DFT results

Sn2TiS2Se4 (P-3m1)
functional: r2SCAN+D3(BJ)
formation enthalpy: -0.76 eV atom⁻¹

BaPdPbSi2 (I4mm), on the lattice of BaPdGeSi2
functional: optB88-vdW
density of electronic states g(E) within roughly 0.2 eV on either side of the Fermi level: 0.340 states/eV per atom

Ti2Cu3Ag (P-6m2)
functional: PET-OMAD-S (machine-learned potential)
incompressibility: 135 GPa

Zn2ScNO2 (Cmc21)
functional: MACE-MPA-0 (machine-learned potential)
average volume per atom: 12.8 A^3/atom

AgSn2 (Fm-3m), +1.6% biaxial strain in the (111) plane
functional: r2SCAN+SOC
remark: doubtful
ΔE vs. the undeformed cell: -0.920 meV atom⁻¹

In3AlP2As2 (C2)
functional: r²SCAN
remark: without LO-TO splitting
maximum zone-center phonon frequency (no LO-TO splitting): 408 cm-1

Ta2Sn (P63/mmc)
functional: HSE
remark: without LO-TO splitting
maximum zone-center phonon frequency (no LO-TO splitting): 223 cm-1

Y2ZrZn (P4mm)
functional: vdW-DF3-opt2
average volume per atom: 24.4 A^3/atom

Li3Ga (Fm-3m)
functional: WC
density of electronic states g(E) within roughly 0.2 eV on either side of the Fermi level: 0.400 states/eV per atom
mean Fermi speed: 8.031 10⁵ m/s

Co4SbAs3S4 (P1)
functional: r²SCAN
remark: doubtful
direction-averaged hole mass m_h (harmonic mean): 0.540 m_0

In2O3 (Pbcn), +3% biaxial strain in the (010) plane, other dimensions held
functional: HSE
nearest-neighbor distance averaged over all atoms: 2.161 angstrom
shortest bond length from O to its first coordination sphere: 2.158 angstrom
maximum distance from O to its first-shell neighbors: 2.361 angstrom

NbTaW2Mo4 (P4/mmm)
functional: GGA-PBEsol
incompressibility: 271 GPa